amorphous Si3N4 with 4.3×10¹⁴ cm⁻² NH2 and 4.3×10¹⁴ cm⁻² NH, reaction [C4H7O2]* + Ru(tmm)(CO)3 → [C4H7O2]Ru(tmm)(CO)2* + CO (Ru(tmm)(CO)3 = tricarbonyl(trimethylenemethane)ruthenium) at a full inhibitor layer of butanoic acid (bound by nPrCOOH + NH2* → C4H7O2* + NH3; 4.3 per nm²), less one molecule per cell,, surface cell area 1.16 nm², p = 10 Pa; transition-state theory on ωB97M-V//r2SCAN+rVV10 (remark: not checked against measurements; an unconfirmed saddle; its edge-sharing tetrahedra may be unusually reactive; one patch of a glass that a learned potential made; the slab has a lower form; with estimated vibrations); Arrhenius activation energy of the reaction from the adsorbed state (250 °C): 1.98 eV; log10 of the rate constant of the reaction from the adsorbed state in s⁻¹ (250 °C): -5.6; log10 of the reverse rate constant in s⁻¹ (250 °C): 8.5; log10 of the reaction probability per collision (250 °C): -17.9
amorphous HfO2 surface bearing 6.7 OH groups per nm², reaction O-H* + Ru(tmm)(CO)3 → O-Ru(CO)3(tmm·H)* (Ru(tmm)(CO)3 = tricarbonyl(trimethylenemethane)ruthenium), surface cell area 1.19 nm², p = 10 Pa; transition-state theory on HSE06-D3(BJ)//r2SCAN+rVV10 (remark: r2SCAN+rVV10 missed its lab check on sticking probabilities; one patch of a glass that a learned potential made); Arrhenius activation energy of the reaction from the adsorbed state (250 °C): 1.42 eV; log10 of the rate constant of the reaction from the adsorbed state in s⁻¹ (250 °C): -2.4; log10 of the reverse rate constant in s⁻¹ (250 °C): 3.8; log10 of the forward rate per site in s⁻¹, ignoring the reverse reaction (250 °C): -6.0
bare (110) face of tungsten, reaction HfCl4 → HfCl3* + Cl* at a full inhibitor layer of N,N-dimethylaniline (bound by PhNMe2 → C8H10N* + ½ H2; 2.0 per nm²), surface cell area 1.48 nm², p = 10 Pa; transition-state theory on r2SCAN+rVV10 (remark: not checked against measurements; with estimated vibrations); Arrhenius activation energy of the reaction from the adsorbed state (250 °C): 0.27 eV; log10 of the prefactor of the reaction from the adsorbed state in s⁻¹ (250 °C): 13.1; log10 of the rate constant of the reaction from the adsorbed state in s⁻¹ (250 °C): 10.5; log10 of the reverse rate constant in s⁻¹ (250 °C): 12.1; log10 of the forward rate per site in s⁻¹, ignoring the reverse reaction (250 °C): 4.1
amorphous Al2O3 surface bearing 7.2 OH groups per nm², reaction [C4H10O3P]* + Mo(PhEt)2 → [C4H10O3P]Mo(PhEt)* + PhEt (Mo(PhEt)2 = bis(ethylbenzene)molybdenum) at a full inhibitor layer of butylphosphonic acid (bound by BuPO3H2 + OH* → PC4H10O3* + H2O; 5.4 per nm²), less one molecule per cell,, surface cell area 1.11 nm², p = 10 Pa; transition-state theory on optB88-vdW//r2SCAN+rVV10 (remark: not checked against measurements; crowded by its periodic images; from a constrained structure, not a true saddle; one patch of a glass that a learned potential made; the products lie above the transition state; the reference layer relaxed to a lower form; the slab has a lower form; with estimated vibrations); Arrhenius activation energy of the reaction from the adsorbed state (250 °C): 2.54 eV; log10 of the rate constant of the reaction from the adsorbed state in s⁻¹ (250 °C): -12.3